Computed values

| Compound | Symmetry | Method | Result |
|---|---|---|---|
| ZnBiSb | P4$_{1}$2$_{1}$2, tetragonal | r²SCAN+rVV10 | mass per unit volume 6.73 g cm⁻³; E$_{compound}$ − E$_{competing}$ phases 83 meV atom⁻¹; atomisation energy per atom 2.30 eV atom⁻¹ |
| ordered Ga$_{0.5}$Al$_{0.5}$F$_{2}$ | Cc, monoclinic | r2SCAN | mean atomic volume 13.2 A^3/atom |